hybrid DFT (HSE06) gives PbGe12Si11O48 in C2 a calculated energy gap including spin-orbit interaction of 4.68 eV.
DFT (r2SCAN) gives TiTaWC3 in Cmcm a mean atomic volume of 10.4 Å3/atom.